Computed values

formula & space group & system & theory & remark & result \\
\hline
a-In-Ga-O (cation ratio In:Ga = 1:2) & - & O atom (bonded to 3 In and 1 Ga; 2.95 Å from the defect) at an O vacancy holding one H (charge +1; as H on metal; the missing O was bonded to 1 In and 2 Ga; nearest metals Ga at 1.9 Å, In at 2.3 Å, Ga at 2.5 Å, Ga at 2.8 Å and Ga at 3.5 Å) & DFT (r2SCAN) & not checked against measurements; a learned potential made the glass; without the cell's charged background, about 0.2 eV higher per unit of positive charge; with the core hole its sign may differ & ΔE$_B$(O 1s, initial state) with respect to the pristine-film O average -0.17 eV; O 1s binding energy shift in the initial-state approximation, relative to the same atom without the defect 0.04 eV \\
amorphous In-Ga oxide (In:Ga = 3:1) & - & O atom (bonded to 4 In; 2.87 Å from the defect) at interstitial H (charge +1; as a hydroxyl; nearest metals In at 2.7 Å, In at 2.7 Å, In at 2.8 Å, In at 2.9 Å and In at 3.0 Å) & HSE06 on r2SCAN geometries & such values missed their lab check; a learned potential made the glass; includes a lasting rearrangement of the glass & ¹⁷O quadrupole coupling constant (C_Q) -3.35 MHz \\
Si(111) fully capped with H on top Si sites, 7.8 nm⁻² of which have been exchanged for F & - & one impact of a neutral 50 eV Ar atom, impinging along the normal, aimed 0.1 Å from the highest Si, with the line 0.10 Å from an F atom 1.6 Å over the top and 0.10 Å from an Si atom in the top level, surface at 0 K, at maximum projectile force & PBEsol on r2SCAN geometries & not checked against measurements; one trajectory, not a mean & potential energy U, with U = 0 for the slab at rest and the projectile infinitely far away 22.36 eV \\
InGaZnO$_4$ & P2/m & Mg–vacancy defect pair (Mg$_{Zn}$–V$_{In}$), ordered cation arrangement, at the In site with 6 O nearest neighbours, mean distance 2.19 Å, net magnetization 2 μB in charge state -1 and 1 μB in charge state -2 & HISS + one-dimensional multiphonon theory with HSE06 coupling & the same atoms are lower as another defect; from an extrapolated curve; near or past the s-wave limit, so it only shows fast capture; such values missed their lab check badly, and real capture can be far faster & hole capture cross-section σ$_p$ at 300 K via direct multiphonon emission, defect charge q = -2 before capture 3.3e-14 cm² \\
COOH* → CO$_2$* + H* on Ru(10$\bar{1}$5) precovered with 8.9 CO/nm² & - & slab cell with a surface area of 1.35 nm² & rev-vdW-DF2 & not checked against measurements; the layer rearranges into a higher form than its reference, and a lower one may exist; the search may have missed a lower arrangement of the layer & reaction energy relative to isolated adsorbed species, without coadsorbate interactions -0.17 eV \\
[CH3][N]1[SiH]2[N]([CH3])[C]12[CH3] adsorbed on Ni/Si-terminated NiSi(010) (axes b < a < c) & - & - & detailed balance with unit sticking on RPBE//rev-vdW-DF2 & the same calculation in rev-vdW-DF2 missed its lab check on binding energies; a pose with a barely broken bond is lower; some starts fell apart, so it may be short-lived & lg(k$_{des}$/s⁻¹) at T = 200 °C 5.7; lg(k$_{des}$/s⁻¹) at T = 300 °C 8.5; lg(k$_{des}$/s⁻¹) at T = 400 °C 10.3 \\
clean Si$_{0.25}$Ge$_{0.75}$(001) (2 × 1) & - & band of the antisymmetric deformation of CH3 bonded to Si (2 modes per cell) at the reacting site after the step SiH3CH3(g) → SiH2CH3* + H* (at the two atoms of one dimer (bare Si and bare Si)), 2.5 nm² per periodic cell & rev-vdW-DF2 & the product may have lower forms & intensity-weighted mean harmonic frequency 1399 cm-1 \\
ordered Ga$_{0.75}$Al$_{0.25}$P & P$\bar{4}$3m & Ru interstitial, chemically ordered alloy, growth conditions giving the lowest formation energy, Δμ(Ru) = -0.7 eV with respect to elemental Ru & r2SCAN with HSE06 band edges & a lower state may be missing; not checked against measurements & E$_f$(q = +2, E$_F$ = E$_{VBM}$) 1.87 eV; E$_f$(q = +1, E$_F$ = E$_{VBM}$) 2.50 eV; E$_f$(q = 0, E$_F$ = E$_{VBM}$) 3.55 eV; E$_f$(q = -1, E$_F$ = E$_{VBM}$) 5.46 eV; E$_f$(q = -2, E$_F$ = E$_{VBM}$) 7.39 eV; defect formation energy with E$_F$ halfway between the VBM and CBM 3.55 eV \\
m-HfO$_2$ & - & F–Y defect pair (F$_{O}$–Y$_{Hf}$), energetically preferred configuration in each charge state & HSEsol & the supercell may bias an open shell's anisotropy; not checked against measurements & biaxial strain coefficient of the formation energy ((001) plane, tensile strain positive) in charge state +1, Fermi energy at the valence-band maximum -109 meV/%; strain derivative of the defect formation energy under uniaxial tension along [100], charge state +1, Fermi level at the VBM -26 meV/% \\
diamond (C) & - & divacancy (V2) (V$_{C}$–V$_{C}$), net magnetization 0 μB (q = +2), 1 μB (q = +1) & HISS & such values missed their lab check & vertical transition energy for radiative electron capture, initial charge state +2 5.70 eV; vertical optical transition energy for electron ionization at q = +1 5.95 eV; vertical luminescence energy for valence-band hole capture, initial defect charge +1 0.07 eV; E$_{opt}$ (vertical), hole photoionization to the valence band from charge +2 0.32 eV \\
a-Ga-Zn-O (cation ratio Ga:Zn = 5:1) & - & Ga atom (bonded to 4 O; 2.86 Å from the defect) at an O vacancy with one H 3.9 Å away (charge +1; as H on metal; the missing O was bonded to 3 Ga; the metals nearest to the vacant site are Ga at 1.8 Å, Ga at 2.1 Å, Ga at 2.4 Å, Ga at 2.9 Å and Ga at 3.2 Å) & HSE06 on r2SCAN geometries & such values missed their lab check; a learned potential made the glass & C_Q(⁷¹Ga) -19.9 MHz \\
intermediate that forms as HF cleaves the Ga–N bond of an aqueous GaCl$_2$(H$_2$O)-NH$_2$ cluster representing GaN & - & 3 further explicit waters, etchant at 1 mol/L, a path on which the metal first binds the new group; at this point: with the bond whole and a new group other than water on the metal & B3LYP-D4/C-PCM & - & length of the Ga–N bond to the leaving group 2.062 Å; Ga–F bond distance (new bond) 1.894 Å; angle θ between the newly formed bond and the bond to the leaving group (LG) 169 deg \\